Q: What does r2SCAN+rVV10 give for an Ag(111)/Ni(111) stack?
A: The work of separation is 2.82 J/m², the shortest distance across is 2.50 Å and the contact potential is -0.422 eV.

Q: What does r2SCAN+rVV10 give for a HgCdTe₂(001) [zincblende (100)]/MgO(100) stack?
A: The work of separation is 0.284 J/m², the shortest distance across is 3.25 Å and the interface dipole is 0.259 eV.

Q: What does r2SCAN+rVV10 give for a BiOF(001)/cubic CdSe(100) stack?
A: The work of separation is 0.454 J/m², the shortest distance across is 2.35 Å and the interface dipole is -0.615 eV.

Task: estimate the r2SCAN+rVV10 result for I41/amd Sn(101) on Fm-3m YB12(110).
Answer: work of separation 1.82 J/m², shortest distance across 2.34 Å and contact potential 0.690 eV